Simulation summary

r²SCAN gives ReB3 (P-6m2) a shear elastic modulus of 249 GPa and a Young's modulus (Y) of 598 GPa.

r2SCAN+rVV10 predicts that Ba6AgS5(01-13) surface (P-3m1) has a surface energy per unit area of 0.51 J m-2.

r²SCAN predicts that RbAg2VSe3S (C2) has a D_calc of 4.69 g/cm3, an E_compound − E_competing phases of 38 meV atom⁻¹ and a cohesive energy (E_coh) of 3.43 eV per atom.

HSE06 gives MgFe5O9 (P-1) an average volume per atom of 10.0 Å³ per atom.